r²SCAN+rVV10 predicts that Cs2ThSnTe4 (P2/m, No. 10) has a nearest neighbours (Th–Te) of 3.11 Å, a nearest neighbours (Sn–Te) of 3.20 Å and a nearest neighbours (Cs–Te) of 3.77 Å.
r²SCAN+rVV10 gives Na3Ag3MgBr8 (R-3m) a nearest neighbours (Mg–Br) of 2.71 Å, a nearest neighbours (Ag–Br) of 2.87 Å and a nearest neighbours (Na–Br) of 2.92 Å.